Computed values

orthorhombic La2Zn4Ga3Sn (space group C222, #21), Sr on the La site, site fraction 1/6 by SOGGA (remark: doubtful: it includes the strain energy of another functional's geometry) => substitution energy 0.79 eV
FeAlGe (space group P42/mmc), Ni substituting for Fe, 1 in 8 by DFT-PBEsol => substitution energy -0.20 eV
orthorhombic Ba3Pb5 (space group Cmcm, #63), Ag on the Pb site (11-fold site), site fraction 1/20 by DFT-PBEsol => substitution energy 0.97 eV
rhombohedral ordered In3Se1.5S2.5 (space group R3m, #160), Pb on the In site (next to 4 S), site fraction 1/12 by DFT-r2SCAN => substitution energy -0.24 eV